Calculated properties

La4Y2PSb5 (P-1)
functional: HSE06 hybrid DFT
remark: doubtful: it includes the strain energy of another functional's geometry
energy of mixing ΔE_mix (reference states: La₆PSb₅ and Y₆PSb₅, both in space group C2/m): 13.55 meV/atom